First-principles data

formula; space group; theory; worst-axis resistivity scaling figure of merit ρ0 × λ [×10⁻¹⁶ Ω m²]
Sn2AgPd8; Immm; DFT-r2SCAN; 17.5